Calculated properties

## Ca3PBr3 [No. 221]
DFT (PBEsol) results
compression modulus: 40 GPa

## rock-salt TiC [Fm-3m], Cd substituting for Ti, 1 in 16
DFT (r2SCAN) results
lattice parameter a: 4.357 Å
mean dopant-site bond length (CN = 6): 2.291 Å
ΔV/V (per-atom volumes): 2.022 %